According to SevenNet-l3i5 (machine-learned potential), Zn substituting for Mn in AlB2-type MnB2 in P6/mmm (1 in 8) has a substitution energy E_sub of 2.09 eV.
At the r²SCAN level, Ge7SbSi16 in Pm, monoclinic (mid pair) shows a pair binding energy (negative = bound) of 0.150 eV.
At the r²SCAN level, ZrInSn(001) surface in Cmcm, orthorhombic (slab thickness = 8.3 Å) shows an average distance from each atom to its closest neighbor of 2.968 angstrom, a slab thickness between the outermost nuclei of 6.521 angstrom and a shortest interatomic distance of 2.937 angstrom.
According to GGA-PBEsol, a neutral Al-on-Ga antisite in Ga2Al2N3P in Cmm2 (32-atom cell, from the pure elements) has an E_form of -1.24 eV.
At the r²SCAN level, Ga4AlN5 in Imm2, orthorhombic shows a cell length a of 3.163 angstrom, a b-axis lattice constant of 15.82 angstrom and a cell length c of 4.470 angstrom.
At the r²SCAN level, scandium-site lead (Pb_Sc) in zircon-type scandium orthovanadate in I4_1/amd, tetragonal (sublattice concentration 1/6) shows a cell length a of 6.849 angstrom, a cell length c of 6.171 angstrom, an average nearest-neighbor distance at the 8-coordinate dopant site of 2.365 angstrom and a change in cell volume per atom of 2.954 %.
According to BEEF-vdW, cadmium-site indium (In_Cd) (site 5 of 6) in MgCd6Se3Te4 in R3m, rhombohedral (sublattice concentration 1/18) (remark: doubtful: it includes the strain energy of another functional's geometry) has a substitution energy E_sub of 0.58 eV.
At the r²SCAN level, a neutral iron-on-silver antisite defect (Fe_Ag) in FePd9Ag2 in P4/mmm, tetragonal (24 atoms per supercell) shows an average DOS within approximately ±0.4 eV of the Fermi level of 0.808 states/eV per atom, an electron spin polarization in an energy window around E_F of -32.87 %, a net spin magnetisation per cell of 15.21 Bohr magnetons and a highest spin magnetic moment among all atomic sites of 3.611 Bohr magnetons.
At the rev-vdW-DF2 level, Ag2BiF8 in C2/m shows an E_form of -1.59 eV/atom.
At the GGA-PBEsol level, Sc5Pd4Zn in P4/mmm, tetragonal (remark: without LO-TO splitting) shows a highest-frequency Γ mode without LO–TO splitting of 248 1/cm.
According to r²SCAN, tellurium-site bromine (Br_Te) (site 3 of 3) in Mg4Zn4S5Te3 in P3m1, trigonal (sublattice concentration 1/9) has a cell length a of 4.097 angstrom, a cell length c of 27.23 angstrom, an average nearest-neighbor distance at the 4-coordinate dopant site of 2.800 angstrom and a change in cell volume per atom of 0.483 %.
At the r²SCAN level, Se substituting for I in Cd2As3I in C2/c (25% Se) shows a cell length a of 8.481 angstrom, a b-axis lattice constant of 9.673 angstrom, a cell length c of 7.947 angstrom, an average nearest-neighbor distance at the 2-coordinate dopant site of 2.667 angstrom and a change in cell volume per atom of -2.408 %.
According to r²SCAN, a neutral vacant gallium site (Va_Ga) (site 3 of 6) in Ga6P2AsSb3 in P1, triclinic (24 atoms per supercell) has a mean outward relaxation of the nearest neighbours around the defect of -0.188 angstrom and a largest atomic shift in the host crystal of 0.335 angstrom.
At the PET-OMat-S (machine-learned potential) level, LaY4Au5 in P4/mmm shows a lowest optical phonon frequency at Γ (imaginary shown as negative) of 26.11 1/cm.
At the OFR2 level, a neutral vacant platinum site (Va_Pt) (next to 8 Pd and 4 Pt) in Pt3Pd4Au in C2/m, monoclinic (32-atom supercell, referenced to the pure elements) (remark: doubtful: it includes the strain energy of another functional's geometry) shows an E_form of 1.47 eV.
According to WC, Cl substituting for N in MoN in P63/mmc (25% Cl) has an average DOS within approximately ±0.4 eV of the Fermi level of 0.535 states/eV per atom.
According to r2SCAN+rVV10, molybdenum-site phosphorus (P_Mo) in molybdic anhydride-II in P2_1/m, monoclinic (sublattice concentration 1/8) has a cell length a of 3.882 angstrom, a b-axis lattice constant of 3.613 angstrom, a cell length c of 7.517 angstrom, an average nearest-neighbor distance at the 4-coordinate dopant site of 1.551 angstrom and a change in cell volume per atom of 3.799 %.
At the GGA-PBEsol level, cobalt-site gold (Au_Co) in Rh4CoAl5 in P4/mmm, tetragonal (sublattice concentration 1/4) shows a cell length a of 2.972 angstrom, a cell length c of 14.72 angstrom, an average nearest-neighbor distance at the 8-coordinate dopant site of 2.602 angstrom and a change in cell volume per atom of 1.749 %.
At the rVV10 level, selenium-site sulfur (S_Se) (site 1 of 2) in BPSe4 in P222, orthorhombic (sublattice concentration 1/32) (remark: doubtful: it relaxed to a cell whose proportions differ from the given one's by over 8%) shows a substitution energy E_sub of -0.56 eV.
At the PET-OMat-S (machine-learned potential) level, Mg3Sc4Rh in P4/mmm, tetragonal shows a lowest optical phonon frequency at Γ (imaginary shown as negative) of 68.42 1/cm.
According to HSE, HgSn3SbP in P21/m has a calculated electronic band gap of 0.00 eV.
According to r²SCAN, SnGeSeTe(11-20) surface in R3m, rhombohedral (slab thickness = 6.3 Å) has an average distance from each atom to its closest neighbor of 2.641 angstrom, a slab thickness between the outermost nuclei of 4.211 angstrom and a shortest interatomic distance of 2.531 angstrom.
According to r2SCAN+D4, sulfur-site antimony (Sb_S) (site 1 of 3) in hexagonal digallium trisulfide (sublattice concentration 1/18) (remark: doubtful: the moment doesn't fit the electron count, so bands are partly filled on this k-mesh) has a net spin magnetisation per cell of 0.875 Bohr magnetons and a highest spin magnetic moment among all atomic sites of 0.241 Bohr magnetons.
At the r²SCAN level, IrPtNi2Al4 in C2/m shows a density of 9.796 g/cm^3, an average distance from each atom to its closest neighbor of 2.525 angstrom and a mean interatomic distance between iridium and its 8 nearest neighbouring atoms of 2.556 angstrom.
According to r²SCAN, Ir5Cu2 in Immm, orthorhombic has an average DOS within approximately ±0.4 eV of the Fermi level of 0.910 states/eV per atom.
According to GGA-PBEsol, Y3Si in Pnma, orthorhombic has a Debye temperature from elastic wave velocities of 286.8 K.
According to LDA, aluminum-site indium (In_Al) in Ca3Al2Si2 in C2/m, monoclinic (sublattice concentration 1/10) (remark: doubtful: it includes the strain energy of another functional's geometry) has a substitution energy E_sub of 0.04 eV.
At the PET-MAD-S 1.6 (machine-learned potential) level, a neutral vacant silicon site (Va_Si) (site 7 of 8) in GeSi4C2 in Cm, monoclinic (42-atom supercell, referenced to the pure elements) shows an E_form of 2.82 eV.
At the GGA-PBEsol level, YHfCu4(110) surface in P4/mmm, tetragonal (slab thickness = 9.4 Å) shows an average DOS within approximately ±0.2 eV of the Fermi level of 0.623 states/eV per atom.
At the HSE level, ZrTiSb2 in P21 shows an average DOS within approximately ±0.2 eV of the Fermi level of 0.373 states/eV per atom.
At the HSE level, chromium-site tin (Sn_Cr) in hexagonal chromium disilicide (sublattice concentration 1/9) shows a calculated electronic gap between occupied and empty levels of 0.000 eV.
At the r²SCAN level, zinc-site platinum (Pt_Zn) in zinc blende ZnTe (sublattice concentration 1/16) shows a substitution energy E_sub of 2.17 eV.